{"formula": "GeIrSe", "sg": "P21/c", "xc": "DFT (r2SCAN)", "occupation n_4s per Ge atom": 1.5, "normalized first moment of the occupied Ge 4s projected density of states about the VBM [eV]": -8.46, "occupation n_4p per Ge atom": 2.5, "normalized first moment of the occupied Ge 4p projected density of states about the VBM [eV]": -3.45, "occupation n_5d per Ir atom": 7.9, "normalized first moment of the occupied Ir 5d projected density of states about the VBM [eV]": -2.84}
{"formula": "β-calcium digermanide", "xc": "DFT (r2SCAN)", "occupation n_4s per Ge atom": 1.5, "band center ε_4s − EF of occupied Ge states [eV]": -9.31, "occupation n_4p per Ge atom": 3.1, "band center ε_4p − EF of occupied Ge states [eV]": -3.68}
{"formula": "InAuNi2", "sg": "P4/mmm", "xc": "DFT (r2SCAN)", "occupation n_3d per Ni atom": 9.0, "band center ε_3d − EF of occupied Ni states [eV]": -1.38, "occupation n_5d per Au atom": 9.6, "band center ε_5d − EF of occupied Au states [eV]": -5.15, "occupation n_5s per In atom": 1.3, "band center ε_5s − EF of occupied In states [eV]": -6.45}
{"formula": "Rb3Ag2HgCl9", "sg": "P-3m1", "xc": "r²SCAN+rVV10", "occupation n_3p per Cl atom": 5.6, "band center ε_3p − EF of occupied Cl states [eV]": -2.42}